Calculated properties

| Crystal | Symmetry | Method | Phonon free energy Fph(50 K) [meV per atom] | Phonon free energy Fph(100 K) [meV per atom] | Phonon free energy Fph(200 K) [meV per atom] | Phonon free energy Fph(298 K) [meV per atom] | Phonon free energy Fph(600 K) [meV per atom] | Phonon free energy Fph(1000 K) [meV per atom] |
|---|---|---|---|---|---|---|---|---|
| C3H9AlCl3P | P2_1/m, no. 11 | r²SCAN+rVV10 | 192 | 189 | 180 | 165 | 96 | -35 |
| Cu3AsSe2S2 | Fmm2, no. 42 | DFT (r2SCAN) | 30 | 26 | 6 | -26 | -164 | -407 |
| TiRhAs | F-43m | DFT (r2SCAN) | 38 | 35 | 21 | -3 | -120 | -333 |
| terbium orthotantalate | C2/c, no. 15 | DFT (r2SCAN) | 67 | 65 | 55 | 38 | -50 | -223 |
| rhombohedral moly disulfide | - | r²SCAN+rVV10 | 55 | 54 | 45 | 27 | -64 | -243 |
| Ba2CdS3 | Pnma | r²SCAN+rVV10 | 27 | 22 | -1 | -35 | -181 | -435 |
| UTm6O12 | R-3, no. 148 | DFT (r2SCAN) | 59 | 57 | 46 | 27 | -69 | -252 |
| Ca5Te4S | Immm, no. 71 | r²SCAN+rVV10 | 25 | 20 | -3 | -38 | -187 | -444 |
| BaNi3V2O10H2 | R-3m, no. 166 | r²SCAN+U | 96 | 94 | 84 | 68 | -15 | -177 |
| MnAg2TeO6 | R3, no. 146 | r²SCAN+U | 63 | 60 | 48 | 28 | -68 | -252 |
| Cs2NpBr6 | Fm-3m | r²SCAN+rVV10 | 13 | 2 | -35 | -84 | -278 | -595 |
| GaZnON | Pca2_1, no. 29 | DFT (r2SCAN) | 68 | 67 | 58 | 42 | -42 | -209 |
| LiCdBO3 | P-6 | DFT (r2SCAN) | 89 | 87 | 79 | 64 | -13 | -167 |
| buetschliite (K2CaC2O6) | - | DFT (r2SCAN) | 90 | 88 | 77 | 58 | -31 | -201 |
| Cr4Se3S3 | R3 | DFT (r2SCAN) | 40 | 38 | 24 | 1 | -113 | -322 |
| Sr-celsian (strontium aluminosilicate) | C2/c, no. 15 | DFT (r2SCAN) | 91 | 89 | 81 | 67 | -7 | -157 |